| Crystal | System | Method | Remark | Result |
|---|---|---|---|---|
| the reaction NH2* → NH* + H* on Ru(10-15) precovered with 8.9 NH per nm² | 1.35 nm² cell | RPBE//rev-vdW-DF2 | - | activation barrier relative to the adsorbed reactant 1.87 eV; change in apparent activation energy relative to the clean surface, both measured from the gas phase 1.31 eV |
| SiH2I2* → SiH2I* + I* on Cl-precovered, Si-terminated tetragonal MoSi2(112) (8.1 Cl/nm²) | 1.24 nm² cell | r²SCAN+rVV10//rev-vdW-DF2 | the same calculation in rev-vdW-DF2 missed its lab check on clean surfaces' barriers; the surface itself rearranges; the layer has a lower arrangement that the search missed; the layer rearranges into a higher form than its reference, and a lower one may exist; may include a further rebuilding of the surface; the barrier may be too low, as DFT didn't follow the whole path | activation barrier relative to the adsorbed reactant 2.43 eV |
| reaction H2* → 2 H* on Si-terminated MnP-type RhSi(011) (axes b < a < c) precovered with 12.6 Si per nm² | 1.58 nm² cell | optB88-vdW//rev-vdW-DF2 | the same calculation in rev-vdW-DF2 missed its lab check on clean surfaces' barriers; the search may have missed a lower arrangement of the layer | activation barrier relative to the adsorbed reactant 0.69 eV; reverse barrier referenced to the products adsorbed separately 1.31 eV; energy of the activated complex relative to the reactant in the gas phase 0.60 eV; change in apparent activation energy relative to the clean surface, both measured from the gas phase 0.35 eV |
| the reaction Ta((CH3)3CN)(N(CH3)2)2(NH)* → Ta((CH3)3CN)(N(CH3)2)(NH)* + N(CH3)2* on N-terminated ε-TaN(10-11) | - | optB88-vdW//rev-vdW-DF2 | the same calculation in rev-vdW-DF2 missed its lab check | activation barrier relative to the adsorbed reactant 0.52 eV |
| HCOOH* → HCOO* + H* on Rh(100) | - | RPBE//rev-vdW-DF2 | - | activation barrier relative to the adsorbed reactant 0.46 eV; energy of the activated complex relative to the reactant in the gas phase 0.30 eV |
| the reaction SiH3N(CH3)2* → N(CH3)2* + SiH3* on Co/Si-terminated CoSi(100) precovered with 1.9 (Cp) per nm² | 1.56 nm² cell | RPBE//rev-vdW-DF2 | it may split as it lands | activation barrier relative to the adsorbed reactant 1.05 eV |
| the reaction Zr(MeCp)(CH3)* → Zr(MeCp)* + CH3* on Si-terminated ZrSi2(021) (axes c < a < b) | - | RPBE//rev-vdW-DF2 | - | activation barrier relative to the adsorbed reactant 0.11 eV |
| reaction Mo(PhEt)2* → Mo(PhEt)* + PhEt* on Mo(321) | PhEt: ethylbenzene | RPBE//rev-vdW-DF2 | an adsorbate's ring lies on the surface, and has nearly left its metal; the barrier may be too low, as DFT didn't follow the whole path | activation barrier relative to the adsorbed reactant 0.27 eV |
| reaction Al(acac)I* → AlI* + acac* on Al-terminated Ni2Al3(10-11) | acac: acetylacetonate | r²SCAN+rVV10//rev-vdW-DF2 | the same calculation in rev-vdW-DF2 missed its lab check | activation barrier relative to the adsorbed reactant 1.21 eV |
| elementary step C2H5* → CH3CH* + H* on the Al/Cu-terminated η2-CuAl(001) surface, with cell axes ordered b < c < a | - | r²SCAN+rVV10//rev-vdW-DF2 | the same calculation in rev-vdW-DF2 missed its lab check | activation barrier relative to the adsorbed reactant 1.84 eV |
| reaction AlH3(N(CH3)3)* → AlH3* + N(CH3)3* on Al/Co-terminated CoAl(110) precovered with 14.3 Al per nm² | 0.91 nm² cell | RPBE//rev-vdW-DF2 | - | activation barrier relative to the adsorbed reactant 0.60 eV; energy of the activated complex relative to the reactant in the gas phase -0.39 eV |
| the reaction AlH(acac)* → AlH* + acac* on Al/Cu-terminated θ-CuAl2(101) | acac: acetylacetonate | r²SCAN+rVV10//rev-vdW-DF2 | the same calculation in rev-vdW-DF2 missed its lab check | activation barrier relative to the adsorbed reactant 1.31 eV |
| surface reaction Al(N(CH3)2)2(acac)(ads) → Al(N(CH3)2)2(ads) + acac(ads) on Al/Ru-terminated RuAl(110) | acac: acetylacetonate | RPBE//rev-vdW-DF2 | the reactant is unbound in this method, so this means little | activation barrier relative to the adsorbed reactant 0.49 eV |
| reaction Al(CH3)3* → Al(CH3)2* + CH3* on Al/Sc-terminated Al3Sc(111) precovered with 4.3 N(CH3)2 per nm² | 1.16 nm² cell | r²SCAN+rVV10//rev-vdW-DF2 | the same calculation in rev-vdW-DF2 missed its lab check on clean surfaces' barriers; the surface itself rearranges; the saddle has no imaginary mode on a rigid slab; the layer rearranges into a higher form than its reference, and a lower one may exist; the barrier may be too low, as DFT didn't follow the whole path | activation barrier relative to the adsorbed reactant 1.20 eV |
| SiH2I2* dissociation to SiH2I* and I* on the Ni/Si-terminated NiSi(111) surface at a preadsorbed PF3 coverage of 2.6 nm⁻² | 1.16 nm² cell | r²SCAN+rVV10//rev-vdW-DF2 | the same calculation in rev-vdW-DF2 missed its lab check on clean surfaces' barriers; it may split as it lands; the layer rearranges into a higher form than its reference, and a lower one may exist | activation barrier relative to the adsorbed reactant 0.64 eV |
| reaction Al(CH3)2Cl* → Al(CH3)Cl* + CH3* on Al/Ni-terminated NiAl(110) precovered with 8.5 CO per nm² | 0.94 nm² cell | r²SCAN+rVV10//rev-vdW-DF2 | the same calculation in rev-vdW-DF2 missed its lab check on clean surfaces' barriers; the barrier may be too high, as the path starts above the reactants' lowest state | activation barrier relative to the adsorbed reactant 0.79 eV |